- AlAuO₂ (space group P4₂/mmc): hybrid DFT (HSE06) calculated min. direct gap 3.02 eV, calculated band gap in the presence of spin-orbit coupling 1.99 eV
- AlSbO₄ (space group Pbcn): hybrid DFT (HSE06) calculated min. direct gap 3.34 eV